DFT results

Q: What does r2SCAN+rVV10 give for the TaO2 (100) (P42/mnm)/CuInS2 (103) (I-42d) interface?
A: The shortest nearest-neighbor distance across the interface is 2.18 Å and the dipole-induced potential shift at the interface is -0.213 eV.

Task: estimate the r2SCAN+rVV10 with HSE06 band edges result for R-3m NaN3(01-12) on Fd-3m Si(100).
Answer: Ev(film) - Ev(substrate) -3.07 eV and Ec(film) - Ec(substrate) 1.05 eV